We ran MS-PBEl on the (101) Ruddlesden-Popper Sr<sub>3</sub>Fe<sub>2</sub>O<sub>6</sub> surface [I4/mmm] (11.2 Å film) (remark: not the ground state) and found that its work function is 3.1 eV.